Simulation summary

Pd2Ti2GeSi [R3m] by WC -> formation energy -0.66 eV/atom
Cu4RuTa [F-43m] by AM05 (remark: doubtful: it includes the strain energy of another functional's geometry) -> formation energy -0.02 eV/atom